thallium barium oxide (Tl4Ba3O5) (#160)
functional: HSE06 hybrid DFT
calculated band gap: 1.83 eV

Rb2AgCoCl6 (Fm-3m)
functional: HSE06 hybrid DFT
calculated band gap: 2.13 eV

Th-Ru-Ga compound Th2Ru3Ga (#166)
functional: r2SCAN meta-GGA
calculated band gap: 0.00 eV

cesium indium arsenide (Cs2In3As) (#191)
functional: HSE06 hybrid DFT
calculated band gap: 0.00 eV

cesium lithium vanadium chloride (Cs2LiVCl6) (#164)
functional: r2SCAN+U+rVV10
calculated band gap: 1.68 eV

N2 S3 Sc4 (#58)
functional: HSE06 hybrid DFT
calculated band gap: 2.13 eV

FeThO3F2 (C2/c)
functional: r2SCAN meta-GGA
calculated band gap: 1.12 eV

thallium silver cadmium sulfide (TlAgCd2S4) (#112)
functional: r2SCAN+rVV10
calculated band gap: 0.40 eV

Cd13Sb10 (P-1)
functional: r2SCAN+rVV10
calculated band gap: 0.30 eV

lithium copper tantalum selenide (Li2CuTaSe4) (#111)
functional: HSE06 hybrid DFT
calculated band gap: 2.85 eV

lithium magnesium telluride (Li2Mg3Te4) (#164)
functional: HSEsol
calculated band gap: 1.88 eV

B1 Cs1 O1 S1 (#62)
functional: r2SCAN+rVV10
calculated band gap: 3.03 eV

LuCu5S4 (Pmc21)
functional: HSE06 hybrid DFT
calculated band gap: 1.92 eV

diiodine hexaoxide (#2)
functional: HSE06 hybrid DFT
calculated band gap: 3.47 eV

ordered ZrI0.5Br2.5 (#38)
functional: r2SCAN+rVV10
calculated band gap: 0.27 eV

gallium trichloride (#12)
functional: rev-vdW-DF2
calculated band gap: 3.84 eV